Calculated properties

- Ba7CaIr2O12(10-11) in R32, outermost layer O, subsurface 2 Ba, from the bulk band edges: HSE06 (remark: The ionisation energy lies outside the usual range, so it may be wrong) ionisation energy 2.36 eV